{"compound": "Ta2MoO8", "space_group": "Cm, monoclinic", "method": "HSE06", "calculated energy gap [eV]": 2.51}
{"compound": "HfW2O5", "space_group": "Cmcm", "method": "r2SCAN+U", "magnetic moment per atom [μB per atom]": 0.00}
{"compound": "Sr2As", "space_group": "P21/c, monoclinic", "method": "r2SCAN+rVV10", "largest atomic magnetic moment [Bohr magnetons]": 0.07, "saturation magnetisation μ_0M_s [T]": 0.00}
{"compound": "NbNF2", "space_group": "P21/c, monoclinic", "method": "r2SCAN+rVV10", "volumetric mass density [g/cm^3]": 4.35, "E_hull (compound itself excluded from the hull) [meV per atom]": 39, "atomization energy per atom [eV per atom]": 5.77}
{"compound": "MnFe(PO4)2", "space_group": "Pmc21, orthorhombic", "method": "r2SCAN+U", "largest atomic magnetic moment [Bohr magnetons]": 3.98, "saturation magnetisation μ_0M_s [T]": 0.00, "ferromagnetic stabilization energy relative to the lowest competing magnetic order [meV per magnetic atom]": -32}
{"compound": "YThCo2", "space_group": "I41md, tetragonal", "method": "r2SCAN", "B0 [GPa]": 75}
{"compound": "SnTcO4", "space_group": "I41md, tetragonal", "method": "HSE06", "calculated direct gap Eg^dir [eV]": 2.46, "volumetric mass density [g/cm^3]": 6.75, "E_hull (compound itself excluded from the hull) [meV per atom]": 18}
{"compound": "LiAgZr2N2S2", "space_group": "Pm", "method": "r2SCAN", "magnetic moment per atom [μB per atom]": 0.00}
{"compound": "CaNb6Ga", "space_group": "Cmcm, orthorhombic", "method": "PET-MAD, harmonic, on a structure that the potential relaxed and DFT didn't", "lowest zone-center optical phonon frequency (MLIP, imaginary shown as negative) [cm-1]": 2, "ω_max(Γ) (MLIP, no LO-TO splitting) [cm-1]": 240, "lowest cell-doubling zone-boundary phonon frequency (MLIP, imaginary modes shown as negative) [cm-1]": 1, "imaginary soft-mode frequency from an ML potential (most negative value, 0 if none) [cm-1]": 0, "phonon ω_max (MLIP) [cm-1]": 240, "first moment of the normalised phonon DOS from a machine-learned potential [cm-1]": 130}
{"compound": "Y3CuAs2O2", "space_group": "C2/m, monoclinic", "method": "r2SCAN+rVV10", "volumetric mass density [g/cm^3]": 5.78, "E_hull (compound itself excluded from the hull) [meV per atom]": 132, "atomization energy per atom [eV per atom]": 5.89}
{"compound": "AgTaSb2Te6", "space_group": "P-1, triclinic", "system": "no spin", "method": "r2SCAN+rVV10", "volumetric mass density [g/cm^3]": 7.30, "atomization energy per atom [eV per atom]": 3.38, "Fermi-level density of states [per eV per atom]": 0.318}
{"compound": "SrZnS2", "space_group": "P4/mbm", "method": "r2SCAN", "calculated direct gap Eg^dir [eV]": 1.05}
{"compound": "ScMg2Si2", "space_group": "P21/c, monoclinic", "method": "r2SCAN", "volumetric mass density [g/cm^3]": 2.53, "E_hull (compound itself excluded from the hull) [meV per atom]": 107, "atomization energy per atom [eV per atom]": 3.72, "Fermi-level density of states [per eV per atom]": 0.30}
{"compound": "SrSc2O2", "space_group": "P4/nmm, tetragonal", "method": "r2SCAN", "remark": "the magnetic order is undecided", "magnetic moment per atom [μB per atom]": 0.06}
{"compound": "Ca3LaAlAs4", "space_group": "Pcca, orthorhombic", "method": "r2SCAN", "magnetic moment per atom [μB per atom]": 0.00}
{"compound": "HgSn2As2", "space_group": "P-3m1", "method": "r2SCAN+rVV10", "volumetric mass density [g/cm^3]": 6.65, "E_hull (compound itself excluded from the hull) [meV per atom]": 89, "atomization energy per atom [eV per atom]": 2.75, "Fermi-level density of states [per eV per atom]": 0.22}
{"compound": "ZrCo5Rh4", "space_group": "P4/m, tetragonal", "system": "double counting: fixed, bands: r2scan, kelvin: 300", "method": "r2SCAN+DMFT at 300 K with a fixed double counting", "proportion of states on the magnetic ions at the poorer edge of the DMFT band gap, defined as 0 if the gap is absent or set by a broad band [%]": 0.00}
{"compound": "ZnSb3O5F", "space_group": "Cc, monoclinic", "method": "r2SCAN+U+rVV10", "mean atomic volume [Å^3/atom]": 15.0}
{"compound": "Cu2Au4O3", "space_group": "P-3m1, trigonal", "method": "r2SCAN", "remark": "the magnetic order is undecided", "magnetic moment per atom [μB per atom]": 0.09}
{"compound": "CrMo2O6", "space_group": "P21/c, monoclinic", "method": "r2SCAN+U", "volumetric mass density [g/cm^3]": 5.76, "E_hull (compound itself excluded from the hull) [meV per atom]": 42}
{"compound": "Ge2TcO6", "space_group": "P21/c", "system": "(010) surface", "method": "r2SCAN", "E_vac − E_VBM [eV]": 7.36}
{"compound": "Al4TaNb3O16", "space_group": "P2, monoclinic", "method": "HSE06", "calculated direct gap Eg^dir [eV]": 4.26}
{"compound": "chromous oxide", "space_group": "P42/mmc, tetragonal", "method": "r2SCAN+U", "volumetric mass density [g/cm^3]": 4.80}
{"compound": "BaHfSnTe5", "space_group": "Pmc21, orthorhombic", "method": "r2SCAN", "mean atomic volume [Å^3/atom]": 36.5}